Computed values

rhombohedral chromium(III) chloride (R-3), freestanding sheet, 2L | vdW-DF-cx | largest atomic spin magnetic moment 2.946 μ_B
ordered In₀.₅Ga₀.₅P(11-20) slab (P3m1), 6.1 Å thick | PBE | electron affinity (EA) 4.4 eV
tetragonal barium titanate (P4mm), V_{Ti} (q = 0) center, cell size N_atoms = 30 | PBE | mean outward relaxation of the nearest neighbours around the defect 0.232 Å | max. displacement of host atoms 0.447 Å
Co3 Ge2 Si1 Ti3 (P3), V_{Co} (q = 0) center, cell size N_atoms = 27 | PBEsol | density of states within about 0.4 eV of the Fermi energy 0.736 states/eV per atom
t-hafnium oxide | PBE | ΔH_f -3.4 eV atom⁻¹ [experiment: HfO2 (monoclinic, P21/c): formation enthalpy -1144.7 kJ/mol (298 K)]
As2 Br2 Sc1 V1 (Pm), freestanding sheet, 1 monolayer | PBE+D3(BJ) | ΔH_f -0.7 eV atom⁻¹
Sb2 Sr1 Zn2(10-11) slab (P-3m1), 6.9 Å thick | r2SCAN+D4 | electron affinity (EA) 3.7 eV
In2Ga3N5 (C2), neutral N vacancy (site 2 of 3), 30-atom cell, from the pure elements | PBE+D3(BJ) (remark: doubtful: it includes the strain energy of another functional's geometry) | ΔE_f 2.3 eV
C2 Si1 Zr1 (R3m), As_{C} center (next to 1 Si), (0001) biaxial strain ε_∥ = +3.6% (ordered-cell indexing), 1 of 14 sublattice sites | PBE | calculated widest band gap in the vicinity of the Fermi level 0.703 eV | calculated HOMO-LUMO gap 0.000 eV
bismuth phosphide (R3m) | PET-OMAD-S (machine-learned potential) | ΔH_f 0.1 eV atom⁻¹
ordered Mg₀.₅Zn₀.₅SnO₃ (R3), Zn_{Sn} (q = 0) center (site 2 of 2), cell size N_atoms = 40 | PBE+D3(BJ) | calculated widest band gap in the vicinity of the Fermi level 1.657 eV | calculated HOMO-LUMO gap 0.000 eV
ordered In₀.₅Ga₀.₅Se (Cm) | r²SCAN | electron effective mass 0.12 m₀